Simulation summary

We ran r2SCAN on the (001) CuLi₁₅O₄₈Ta₁₆ surface [P-1, #2] and found that its E_surf is 0.6 J/m².